Computed values

Cu(111) (clean surface), (cyclopentadienyl)tris(dimethylamido)hafnium adsorbed on a full inhibitor layer of octylphosphonic acid (bound by OctPO3H2 → PC8H18O3* + ½ H2; 5.4 per nm²), in-plane cell area 1.48 nm² by r2SCAN+rVV10 => shortest distance from the molecule's Hf to an inhibitor's H 3.40 Å, height of the precursor's Hf above the undisturbed layer's top heavy atom 4.0 Å, net Bader charge of the adsorbed molecule 0.01 e